Calculated properties

(11-20) Al5CuNi2 surface [R3m], 5.6 Å thick layer by OFR2 (remark: doubtful) => D(E) averaged from about 0.2 eV below to about 0.2 eV above E_F 0.526 states/eV per atom
(10-10) AlLa6Te2 surface [P-62m], 7.5 Å thick layer by HSE06 => D(E) averaged from about 0.2 eV below to about 0.2 eV above E_F 1.135 states/eV per atom
(11-20) CaGeZn surface [P63/mmc], 6.4 Å thick layer by HSE12 => D(E) averaged from about 0.2 eV below to about 0.2 eV above E_F 0.163 states/eV per atom
AgAuCaSr, slab cut parallel to the (110) plane, thickness of about 8 Å, with substitution of the outermost Ag by Cu by rev-vdW-DF2 => D(E) averaged from about 0.2 eV below to about 0.2 eV above E_F 0.658 states/eV per atom
(101) HfSiTi surface [P4/nmm], 9.9 Å thick layer by r2SCAN => D(E) averaged from about 0.2 eV below to about 0.2 eV above E_F 1.067 states/eV per atom
RhRu5 [P-6m2] by optB88-vdW => D(E) averaged from about 0.2 eV below to about 0.2 eV above E_F 0.900 states/eV per atom
(010) Rh5Sn surface [Cmmm], 17.4 Å thick layer by N12 => D(E) averaged from about 0.2 eV below to about 0.2 eV above E_F 1.302 states/eV per atom
Pt6Ni5Al [C2/m], (100) surface, 19.4 Å film by PBEsol => D(E) averaged from about 0.2 eV below to about 0.2 eV above E_F 1.353 states/eV per atom, spin polarisation of the electronic states near the Fermi level -46.08 %, highest spin moment of any atom 0.672 μ_B
CuHfSi4Zr, slab cut parallel to the (001) plane, thickness ≈ 7 Å, indices referred to the ordered cell by HISS => D(E) averaged from about 0.2 eV below to about 0.2 eV above E_F 0.275 states/eV per atom
(100) Ag2Cu3 surface [P4/mmm], 4.2 Å thick layer by r2SCAN => D(E) averaged from about 0.2 eV below to about 0.2 eV above E_F 0.305 states/eV per atom
(101) Ba5GaMg4 surface [P4/mmm], 8.1 Å thick layer by HSEsol+SOC (remark: doubtful) => D(E) averaged from about 0.2 eV below to about 0.2 eV above E_F 0.945 states/eV per atom
hR24-WB3 [R-3m] by WC => D(E) averaged from about 0.2 eV below to about 0.2 eV above E_F 0.098 states/eV per atom